| Compound | Space group | Case | Functional | Remark | Result |
|---|---|---|---|---|---|
| PdAu2Sn2 | C2/c, No. 15 | neutral point defect Pd_i, 30-atom host supercell | r²SCAN | - | electronic DOS in a window of about ±0.4 eV centered on the Fermi energy 0.340 states/eV per atom |
| Y4N3 | Pm-3m | - | r²SCAN | - | electronic DOS in a window of about ±0.4 eV centered on the Fermi energy 0.338 states/eV per atom |
| La3Cu4In4 | I-43m, No. 217 | - | r²SCAN | - | electronic DOS in a window of about ±0.4 eV centered on the Fermi energy 0.439 states/eV per atom |
| Rh3Cu | I4/mmm | - | r²SCAN | - | electronic DOS in a window of about ±0.4 eV centered on the Fermi energy 1.404 states/eV per atom |
| Sr2Pd(0 0 1) | Pnma, No. 62 | 19.3-Å-thick slab | r²SCAN+SOC | - | electronic DOS in a window of about ±0.4 eV centered on the Fermi energy 0.540 states/eV per atom |
| ruthenium(VI) oxide | P6322, No. 182 | point defect P_O, 1 out of 18 | r²SCAN+rVV10 | - | electronic DOS in a window of about ±0.4 eV centered on the Fermi energy 0.478 states/eV per atom |
| Pd2AgCu5 | I4/mmm | neutral Ag vacancy, 32-atom cell | r²SCAN | - | electronic DOS in a window of about ±0.4 eV centered on the Fermi energy 0.338 states/eV per atom |
| Ta3AlC2 MAX phase | - | - | LDA | - | electronic DOS in a window of about ±0.4 eV centered on the Fermi energy 0.199 states/eV per atom |
| Mg3FeAl9Si5 | P-62m | Cd substituting for Al (3-fold site), 1 in 18 | vdW-DF3-opt1 | - | electronic DOS in a window of about ±0.4 eV centered on the Fermi energy 0.236 states/eV per atom |
| La2CoCuC | P4/mmm, No. 123 | point defect Pt_Cu, 1 out of 6 | HSE06 | - | electronic DOS in a window of about ±0.4 eV centered on the Fermi energy 0.420 states/eV per atom |
| Hf4SiN2 | Cmcm, No. 63 | point defect Ge_Si, 1 out of 4 | r²SCAN+SOC | - | electronic DOS in a window of about ±0.4 eV centered on the Fermi energy 0.346 states/eV per atom |
| Pd7Cu3 | C2/m, No. 12 | neutral point defect v_Pd (site 1 of 4), 30-atom host supercell | SOGGA | - | electronic DOS in a window of about ±0.4 eV centered on the Fermi energy 1.120 states/eV per atom |
| Ta2V3Mo | R-3m | neutral N interstitial, 24-atom cell | PBEsol | - | electronic DOS in a window of about ±0.4 eV centered on the Fermi energy 0.625 states/eV per atom |
| SrPdAgGe2 | I-4m2 | In substituting for Pd, 1 in 5 | PBEsol | - | electronic DOS in a window of about ±0.4 eV centered on the Fermi energy 0.395 states/eV per atom |
| Hf3Zn3N | Fd-3m, No. 227 | point defect Ga_Zn (12-fold site), 1 out of 12 | OFR2 | - | electronic DOS in a window of about ±0.4 eV centered on the Fermi energy 0.570 states/eV per atom |
| Ba3Al5 | P63/mmc, No. 194 | point defect Ga_Al (3-fold site), 1 out of 20 | HSE06 | - | electronic DOS in a window of about ±0.4 eV centered on the Fermi energy 0.352 states/eV per atom |
| Au6Sn2Bi | C2/c, No. 15 | - | vdW-DF2 | - | electronic DOS in a window of about ±0.4 eV centered on the Fermi energy 0.366 states/eV per atom |
| RhCoNi4Al6 | Pmm2, No. 25 | point defect Au_Ni (site 4 of 4), 1 out of 8 | PBEsol | - | electronic DOS in a window of about ±0.4 eV centered on the Fermi energy 0.474 states/eV per atom; spin polarization near the Fermi level -0.51 %; total magnetization of the cell 0.464 μB; maximum spin magnetic moment on a single atom 0.257 μB |
| Sr2Ni3AuSb4 | C222 | - | MS-B86bl | - | electronic DOS in a window of about ±0.4 eV centered on the Fermi energy 0.491 states/eV per atom |
| Zr2Fe3Ge | P63/mmc | Si substituting for Ge, 1 in 6 | HSE06 | doubtful: the cells may be in different spin or electronic states, so their differences needn't come from the stated change | electronic DOS in a window of about ±0.4 eV centered on the Fermi energy 0.445 states/eV per atom; spin polarization near the Fermi level -18.96 %; total magnetization of the cell 35.86 μB; maximum spin magnetic moment on a single atom 3.029 μB |
| Ru2Cl5I | Amm2, No. 38 | point defect Sn_Ru, 1 out of 8 | PBEsol | - | electronic DOS in a window of about ±0.4 eV centered on the Fermi energy 0.634 states/eV per atom |
| LaPt4Zn | Cmmm, No. 65 | point defect Cu_Zn, 1 out of 6 | r²SCAN+SOC | - | electronic DOS in a window of about ±0.4 eV centered on the Fermi energy 0.454 states/eV per atom |
| Sc4RhPd2Ga | R-3m, No. 166 | point defect Ag_Pd, 1 out of 8 | r²SCAN | - | electronic DOS in a window of about ±0.4 eV centered on the Fermi energy 0.560 states/eV per atom |
| Pt3Pd7 | P-1, No. 2 | point defect Au_Pd (site 1 of 4), 1 out of 21 | r²SCAN | - | electronic DOS in a window of about ±0.4 eV centered on the Fermi energy 1.554 states/eV per atom |
| MgV2O4 | Imma | S substituting for O (next to 2 Mg and 2 V), 1 in 16 | AM05 | - | electronic DOS in a window of about ±0.4 eV centered on the Fermi energy 0.488 states/eV per atom; spin polarization near the Fermi level 92.71 %; total magnetization of the cell 16 μB; maximum spin magnetic moment on a single atom 2.036 μB |
| Pt5Se6Te4 | P-3m1, No. 164 | point defect Nb_Pt (next to 3 Se and 3 Te), 1 out of 20 | LDA | - | electronic DOS in a window of about ±0.4 eV centered on the Fermi energy 0.394 states/eV per atom |
| Mg6LaSc | P4/mmm, No. 123 | - | rMS-RPBEl | - | electronic DOS in a window of about ±0.4 eV centered on the Fermi energy 0.532 states/eV per atom |
| La2ScZrAs4 | P2/m, No. 10 | - | PBEsol | - | electronic DOS in a window of about ±0.4 eV centered on the Fermi energy 0.296 states/eV per atom |
| MgRh2Pt | P4/mmm | Pd substituting for Rh, 1 in 16 | HISS | - | electronic DOS in a window of about ±0.4 eV centered on the Fermi energy 0.432 states/eV per atom |
| TiMo3Se7Te | P1, No. 1 | neutral point defect O_i, 24-atom host supercell | HSE06 | doubtful: the average over energy may be far from the value at the Fermi level itself, and can even change the other way | electronic DOS in a window of about ±0.4 eV centered on the Fermi energy 0.069 states/eV per atom |
| ZnInAl10 | C2/m, No. 12 | - | vdW-DF-cx | - | electronic DOS in a window of about ±0.4 eV centered on the Fermi energy 0.347 states/eV per atom |
| L10 CoPt | - | point defect Be_Pt, 1 out of 16 | PBEsol | - | electronic DOS in a window of about ±0.4 eV centered on the Fermi energy 1.176 states/eV per atom; spin polarization near the Fermi level -55.91 %; total magnetization of the cell 34.19 μB; maximum spin magnetic moment on a single atom 1.825 μB |